Computed values

[PBEsol] tetragonal RuO2 (P42/mnm, No. 136), (001)-oriented surface, 6.2 Å film: surface formation energy = 1.97 J/m²
[MACE-MPA-0 (machine-learned potential)] monoclinic Co2CuAl (C2/c, No. 15), (001)-oriented surface, 6.2 Å film: surface formation energy = 1.53 J/m²